First-principles data

Task: estimate the r²SCAN result for rubidium hexafluorobismuthate (space group #84) (remark: without LO-TO splitting).
Answer: ω_max(Γ) 586 cm^-1